TlVCl4 (I4_1/amd, tetragonal); r2SCAN+U+rVV10; V_zz at the Tl nucleus -3.17 ×10²¹ V/m²; η of the EFG at Tl 0.00; V_zz at the V nucleus -1.54 ×10²¹ V/m²; η of the EFG at V 0.00; abs(C_Q) for V 1.93 MHz; highest ν_NQR(V) 0.414 MHz
Zn3Ga2 (R-3m, rhombohedral); DFT-r2SCAN; V_zz at the Ga nucleus 2.34 ×10²¹ V/m²; η of the EFG at Ga 0.00; abs(C_Q) for Ga 9.69 MHz; highest ν_NQR(Ga) 4.84 MHz
BaGa(BO3)F2 (P6_3/m, hexagonal); DFT-r2SCAN; V_zz at the O nucleus 7.20 ×10²¹ V/m²; η of the EFG at O 0.04; abs(C_Q) for O 4.46 MHz; highest ν_NQR(O) 1.34 MHz; V_zz at the F nucleus 6.16 ×10²¹ V/m²; η of the EFG at F 0.00
Zr2TiCu (P4/mmm, tetragonal); DFT-r2SCAN; V_zz at the Zr nucleus -2.23 ×10²¹ V/m²; η of the EFG at Zr 0.00; abs(C_Q) for Zr 9.51 MHz; highest ν_NQR(Zr) 2.85 MHz; V_zz at the Ti nucleus -0.51 ×10²¹ V/m²; η of the EFG at Ti 0.00